We ran LAK on r2SCAN geometries on InAs:S (F-43m, N_S = 6.6×10²⁰ cm⁻³, 3.7% of As sites) (ordered doping with neutral centers, lattice parameters constrained to undoped r2SCAN+rVV10 values, excluding spin-orbit coupling) (remark: not checked against measurements) and found that its Fermi level above the conduction band edge (undoped host with as many electrons in rigid bands) is 1.214 eV and its density of states at the Fermi level (undoped host with as many electrons in rigid bands) is 3.6e+21 per eV per cm³.
We ran B2GP-PLYP-D3(BJ)//ωB97X-D3(BJ) on the gas-phase dissociative electron attachment e⁻ + Ir(OMe)3 → Ir(OMe)2⁻ + OCH3 (remark: not checked against measurements) and found that its thermochemical threshold energy at 0 K is 1.21 eV.
We ran CCSD(T) with measured sublimation enthalpies and rev-vdW-DF2's formation energy of the solid on the reaction 2 Ru(tmm)(CO)3(g) + 3 SiH4(g) → Ru2Si3(s) + 4 C2H2(g) + 6 CO(g) + 8 H2(g) (tmm: trimethylenemethane) and found that its reaction enthalpy at 298 K is 6.90 eV.
When Ge-doped SnO₂ (P42/mnm, 2.08% of Sn sites substituted, 5.7×10²⁰ cm⁻³) (periodic dopants in charge state q = 0, undoped lattice parameters from r2SCAN, w/o SOC) is calculated with TASK on r2SCAN geometries (remark: the same calculation in HSE06 missed its lab check), the theoretical change in the band gap on doping (between the host-like band edges) is -0.074 eV.
When an O atom (neighbours Ga at 1.92 Å (which has 4 O), Zn at 1.99 Å (4 O), Zn at 2.01 Å (4 O), Zn at 2.07 Å (4 O); 2.55 Å from the defect) at an O vacancy (charge +2; the missing O was bonded to 4 Zn; nearest metals Zn at 2.2 Å, Zn at 2.3 Å, Zn at 2.5 Å, Zn at 2.6 Å and Zn at 2.7 Å) in amorphous In-Ga-Zn oxide (In:Ga:Zn = 1:3:6) (1 eV broadening, energy scale calibrated to ZnO's measured peak) is calculated with r2SCAN with a full core hole (remark: such values missed their lab check; a learned potential made the glass), the onset of the O K-edge absorption (where the cross-section reaches 0.25 Mb) is 532.18 eV, the centroid of the O K-edge absorption (over 528 to 548 eV) is 538.58 eV, the peak energy of the O K-edge absorption (1st of 3 peaks) is 535.0 eV, the peak energy of the O K-edge absorption (2nd of 3 peaks) is 537.7 eV and the peak energy of the O K-edge absorption (3rd of 3 peaks) is 542.6 eV.
We ran B2GP-PLYP-D3(BJ)//ωB97X-D3(BJ) on dissociative ionization of gaseous BH₂(NH₂) by electron impact to give BH₂ + NH₂⁺ + 2 e⁻ (remark: not checked against measurements) and found that its thermochemical threshold energy at 0 K is 17.04 eV.
We ran r2SCAN on an In atom (neighbours O at 2.03, 2.09, 2.10, 2.15 and 2.24 Å; nearest metal In at 3.21 Å; 5.12 Å from the defect) at an O vacancy (charge +1; the missing O was bonded to 4 In; nearest metals In at 2.0 Å, In at 2.3 Å, In at 2.6 Å, In at 3.4 Å and In at 3.9 Å) in amorphous ternary oxide containing indium and gallium in a mole ratio of 3 to 1 (remark: a learned potential made the glass; it may ionize in a larger cell; this form is never the stable one in HSE06) and found that its net s spin on the atom (in its PAW sphere) is 0.004 electrons, its net p spin on the atom (in its PAW sphere) is 0.002 electrons and its net d spin on the atom (in its PAW sphere) is 0.001 electrons.
We ran r2SCAN+rVV10 on GaMe2(OiPr) adsorbed on α-cristobalite SiO2(101) with 4.9 single silanols per nm² (0.61 intact molecules per nm²) and found that its deformation energy of the surface is 0.51 eV, its deformation energy of the adsorbate is 0.46 eV, its interaction energy of the deformed adsorbate and surface is -2.44 eV and its nonlocal dispersion term of the adsorption energy is -0.37 eV.
When a Ga atom (bonded to 4 O; 2.80 Å from the defect) at interstitial H (charge +1; as a hydroxyl; nearest metals In at 2.6 Å, In at 2.6 Å, In at 2.7 Å, Ga at 2.8 Å and Ga at 2.8 Å) in low-density amorphous structure of InGaZnO₄ at 5.53 grams per cubic centimetre is calculated with r2SCAN (remark: such values missed their lab check; a learned potential made the glass; includes a lasting rearrangement of the glass), the quadrupole coupling C_Q of ⁷¹Ga is -14.9 MHz and the field-gradient asymmetry η is 0.31.
When the etch step (*Ge)2(*GeF)GeF + HF(g) → (*Ge)(*GeF)GeF2 + *GeH (HF breaking the Ge-Ge back bond) on F/Ge(100)-(2×1) with F-Ge-Ge-F dimers (cell area 1.28 nm²) is calculated with transition-state theory on RPBE//r2SCAN+rVV10 (remark: r2SCAN+rVV10 missed its lab check on barriers), the log10 of the rate of crossing the barrier in s⁻¹ (from the gas at 1 Torr, per free site, 25 °C) is -21.7, the log10 of the rate of crossing the barrier in s⁻¹ (from the gas at 1 Torr, per free site, 250 °C) is -11.1 and the log10 of the rate of crossing the barrier in s⁻¹ (from the gas at 1 Torr, per free site, 600 °C) is -5.3.
When polar o-ZrO₂ (Pca2_1) with a cation sublattice that is 6.25% Mo and 3.12% vacant, the vacancies compensating the Mo (zero stress, single Zr₂₉Mo₂O₆₄ SQS, single domain, axis 1 ∥ long axis, axis 3 ∥ P (fluorite reference)) is calculated with PBEsol (remark: not checked against measurements), the piezoelectric constant e33 is -1.80 C/m², the piezoelectric constant e31 is -2.64 C/m², the piezoelectric constant e32 is -2.05 C/m², the piezoelectric constant e15 is -0.37 C/m² and the piezoelectric constant e24 is 0.66 C/m².
When the reaction TiCpNCl2* → TiNCl2* + (Cp)* on N/Ti-terminated TiN(100) is calculated with r2SCAN+rVV10//rev-vdW-DF2 (remark: the same calculation in rev-vdW-DF2 missed its lab check), the activation barrier from the adsorbed reactant is 1.91 eV.
When gaseous VH4 (name: vanadium tetrahydride) is calculated with ωB97X-D3(BJ), the Hirshfeld charge on the V atom is 0.44 e, the Hirshfeld charge on each H atom is -0.11 e, the Hirshfeld spin population on the V atom is 1.10 and the Hirshfeld spin population on each H atom is -0.03.
When the 1/2⟨111⟩ dislocation with its line parallel to the Burgers vector in Fe (elemental iron) (Im3̄m) (b = 1/2⟨111⟩, line direction ⟨111⟩, dislocation dipole array with core separation 22 Å) is calculated with RPBE (remark: not checked against measurements), the core energy (core radius b) is 0.219 eV/Å, the line energy (core and elastic parts) is 0.540 eV/Å, the prelogarithmic elastic factor is 0.197 eV/Å and the excess volume per unit length is 3.0 Å³/Å.
When a free-standing (112) film of 16 cation layers cut from tetragonal (P42/nmc) HfO2 (indexed on a 3.6 × 3.6 × 5.2 Å cell, bare, held to its symmetry) is calculated with r2SCAN+rVV10 (remark: not checked against measurements; keeps its phase only while its symmetry is held), the spacing between cation layers 1 and 2 (counted from the surface, mean of both faces) is 1.361 Å, the spacing between cation layers 2 and 3 (counted from the surface, mean of both faces) is 2.083 Å, the spacing between cation layers 3 and 4 (counted from the surface, mean of both faces) is 1.683 Å, the spacing between cation layers 4 and 5 (counted from the surface, mean of both faces) is 1.846 Å, the spacing between cation layers 5 and 6 (counted from the surface, mean of both faces) is 1.791 Å and the spacing between cation layers 6 and 7 (counted from the surface, mean of both faces) is 1.805 Å.
When the dissociation of rearranged CHFBrI⁺ into CFBrI⁺ and H in the gas phase is calculated with ωB97M-V//ωB97X-D3(BJ) (remark: not checked against measurements), the dissociation energy at 0 K is 2.16 eV.
When the reaction IMe → C5H7N2* + H* (by C-H scission; IMe = 1,3-dimethylimidazol-2-ylidene) on bare Ru(0001) (1.01 nm² cell, gas at 10 Pa) is calculated with transition-state theory on r2SCAN+rVV10 (remark: this method missed its lab check on sticking probabilities), the Arrhenius activation energy of the reaction from the adsorbed state (250 °C) is 0.66 eV, the log10 of the prefactor of the reaction from the adsorbed state in s⁻¹ (250 °C) is 14.3, the log10 of the rate constant of the reaction from the adsorbed state in s⁻¹ (250 °C) is 8.0, the log10 of the reverse rate constant in s⁻¹ (250 °C) is 4.0 and the log10 of the reaction probability per collision (250 °C) is 0.0.
When polar orthorhombic (Pca21) HfO2 with Sc on 12.5% of the cation sites and Ta on 12.5% of the cation sites (stress-free, one quasi-random Hf24Sc4Ta4O64 cell, uniform polarization reversal with the polar and spacer layers swapping roles) is calculated with r2SCAN+rVV10, the volume per cation site (at the transition state) is 34.60 Å³ and the theoretical band gap (at the transition state) is 4.47 eV.
When an ordered substitutional alloy with Al occupying 1/4 of the Ga sites in GaN (gallium mononitride) (P6₃mc) (B4 parent lattice, cell formula Ga₃AlN₄, cell symmetry P3m1, total charge 0, complete (0001) planes of Al, [0001] tensile test under uniaxial stress conditions) is calculated with r2SCAN, the distance between the Ga-N neighbours that the load stretches most (at 0% tensile strain) is 1.964 Å, the distance between the Ga-N neighbours that the load stretches most (at 1% tensile strain) is 1.974 Å, the distance between the Ga-N neighbours that the load stretches most (at 2.5% tensile strain) is 1.993 Å, the distance between the Ga-N neighbours that the load stretches most (at 5% tensile strain) is 2.028 Å, the distance between the Ga-N neighbours that the load stretches most (at 7.5% tensile strain) is 2.073 Å and the distance between the Ga-N neighbours that the load stretches most (at 10% tensile strain) is 2.129 Å.
When the reaction HfCp(NMe2)3 → Hf(C5H5)(NMe2)2* + NMe2* (HfCp(NMe2)3 = (cyclopentadienyl)tris(dimethylamido)hafnium) at a full inhibitor layer of 2,2,6,6-tetramethyl-3,5-heptanedione (enol) (bound by Hthd → C11H19O2* + ½ H2; 1.3 per nm²) on clean Cu(111) surface (at a gas pressure of 10 Pa, in a 1.48 nm² simulation cell) is calculated with transition-state theory on rev-vdW-DF2//r2SCAN+rVV10 (remark: not checked against measurements; an unconfirmed saddle; the inhibitors move aside, over an unknown barrier; the product can fall back, so it assumes a further step that takes 1 s; with estimated vibrations), the log10 of the net rate per site in s⁻¹, ignoring competing reactions (150 °C) is -34.1, the log10 of the net rate per site in s⁻¹, ignoring competing reactions (250 °C) is -30.9 and the log10 of the net rate per site in s⁻¹, ignoring competing reactions (350 °C) is -28.6.
When conversion of surface-bound cyclo[CCH₂CH₂CHCHCH₂CH₂CH] to cyclo[CCH₂CH₂CHCCH₂CH₂CH] by O adatoms, with OH* as co-product, on Ir(111) is calculated with r2SCAN+rVV10//rev-vdW-DF2 (remark: not checked against measurements), the reaction energy (each species adsorbed separately) is -0.27 eV.
When a Heᵢ center in B1 zirconium(III) nitride (ground-state configuration along the migration path) is calculated with RPBE (remark: not checked against measurements), the relaxation volume is 5.7 Å³.
When Co(acac)2 adsorbed on Si-terminated CoSi2(111) (acac: acetylacetonate) is calculated with rev-vdW-DF2, the longest C-O bond length within the adsorbate is 1.46 Å and the Co-C bond length within the adsorbate is 1.95 Å.
When the reaction NH3* → NH2* + H* on Mo(110) precovered with 2.7 CH2CHCH2 per nm² (1.12 nm² cell) is calculated with r2SCAN+rVV10//rev-vdW-DF2 (remark: not checked against measurements), the reaction energy (each species adsorbed separately) is -1.05 eV.